Crystal	Symmetry	Case	Theory	Remark	Result
HfSiO<sub>4</sub>	No. 141	complex of phosphorus substituting for silicon and phosphorus substituting for silicon	PBE0	some electrons of P_Si–P_Si(-4) may be the host's own; P_Si–P_Si(-4) may not be converged; some electrons of P_Si–P_Si(-6) may be the host's own; P_Si–P_Si(-6) may not be converged; the host may rearrange around P_Si–P_Si(-6)	(4−/6−) thermodynamic transition level above the valence band edge 7.21 eV
Ca<sub>2</sub>SiS<sub>4</sub>	No. 62	sulfur self-interstitial	HSE06	further charges may be stable	(2+/0) thermodynamic transition level above the valence band edge 0.74 eV; (2+/0) thermodynamic transition level below the conduction band edge 3.51 eV; (0/2−) thermodynamic transition level above the valence band edge 2.67 eV; (0/2−) thermodynamic transition level below the conduction band edge 1.58 eV
alpha-BeO	-	complex of fluorine substituting for oxygen and fluorine substituting for oxygen	PBE0	F_O–F_O(-3) may not be converged; F_O–F_O(-4) may not be converged; the host may rearrange around F_O–F_O(-4)	(3−/4−) thermodynamic transition level above the valence band edge 9.04 eV
bixbyite In<sub>2</sub>O<sub>3</sub>	-	complex of tin substituting for indium and an indium vacancy	HSE06	the host may rearrange around Sn_In–v_In(+2); the host may rearrange around Sn_In–v_In(+1)	(2+/+) thermodynamic transition level above the valence band edge 0.58 eV; (2+/+) thermodynamic transition level below the conduction band edge 2.02 eV
Bi<sub>2</sub>OS<sub>2</sub>	No. 129	sulfur-on-bismuth antisite defect, Wyckoff position 2c at (0.25, 0.25, 0.63)	r2SCAN+rVV10 with HSE06 band edges	-	(+/0) thermodynamic transition level above the valence band edge 0.44 eV; (+/0) thermodynamic transition level below the conduction band edge 0.84 eV; (0/−) thermodynamic transition level above the valence band edge 0.77 eV; (0/−) thermodynamic transition level below the conduction band edge 0.52 eV
TlAgTe	No. 62	iron substituting for silver	r2SCAN+rVV10 with HSE06 band edges	-	(2+/+) thermodynamic transition level above the valence band edge 0.10 eV; (2+/+) thermodynamic transition level below the conduction band edge 0.99 eV; (+/0) thermodynamic transition level above the valence band edge 0.82 eV; (+/0) thermodynamic transition level below the conduction band edge 0.26 eV
kesterite-type Cu<sub>2</sub>ZnSnSe<sub>4</sub>	-	magnesium substituting for copper, Wyckoff position 2c at (0, 0.5, 0.25)	HSE06	-	(+/0) thermodynamic transition level above the valence band edge 0.99 eV; (+/0) thermodynamic transition level below the conduction band edge 0.00 eV
HgZn2Se3	Cc	Se vacancy, site 4a at 0.14 0.09 0.4	HSE06	-	(2+/0) thermodynamic transition level above the valence band edge 0.74 eV; (2+/0) thermodynamic transition level below the conduction band edge 0.70 eV
ordered Cd<sub>0.8</sub>Zn<sub>0.2</sub>S	No. 160	sulfur-on-cadmium antisite defect, 3a site at (0, 0, 0.2)	r2SCAN with HSE06 band edges	-	(−/2−) thermodynamic transition level above the valence band edge 1.96 eV; (−/2−) thermodynamic transition level below the conduction band edge 0.24 eV
Dy<sub>2</sub>OS<sub>2</sub>	No. 14	sulfur-on-oxygen antisite defect	HSE06	4f levels left out	(2+/0) thermodynamic transition level above the valence band edge 0.69 eV; (2+/0) thermodynamic transition level below the conduction band edge 2.85 eV
Hg<sub>4</sub>BeSe<sub>5</sub>	No. 82	beryllium self-interstitial	HSE06	further charges may be stable	(2+/+) thermodynamic transition level above the valence band edge 0.62 eV; (2+/+) thermodynamic transition level below the conduction band edge 0.00 eV; (+/0) thermodynamic transition level above the valence band edge 0.62 eV; (+/0) thermodynamic transition level below the conduction band edge 0.00 eV
Ca2Ta2O7	C2/m	Ta on Ca's site	r2SCAN with HSE06 band edges	-	(0/−) thermodynamic transition level above the valence band edge 5.12 eV; (0/−) thermodynamic transition level below the conduction band edge 1.13 eV